Calculated properties

Q: What does a mean-field microkinetic model on r2SCAN+rVV10//rev-vdW-DF2 (worse than guessing on published processes) give for thermal ALD of Cu on Cu(111) from [Cu(Me-amd)]2, then AlH3(N(CH3)3) (doses: 10 Pa for 2 s then 100 Pa for 10 s, with 5 s purges, Me-amd: N,N'-dimethylacetamidinate) (remark: this model missed its lab check; the precursor already loosens a ligand as it lands; the model has no sink for the precursor's carbon, so any that stays limits growth; unlimited, CVD-like growth from an endless supply of gas, off the film's composition, with solid Cu9Al4 favoured; the co-reactant alone keeps depositing its own metal)?
A: The net Cu growth per cycle (200 °C) is 710 atoms/nm² and the net Cu growth per cycle (300 °C) is 42000 atoms/nm².